Formula & System & Method & Remark & Integrated IR absorption intensity per cell, polarised along the surface normal [km/mol] \\
\hline
α-quartz SiO2(0001) with 9.7 geminal silanols per nm² & band of the Si-O stretch of OH bonded to Hf and Si (one mode per cell) at the reacting site after the step O-H* + HfCl4 → O-HfCl3* + HCl, 1.4 nm² cell & rev-vdW-DF2 & not checked against measurements; the product may have lower forms; less sure, as it couples to atoms that were held & 40 \\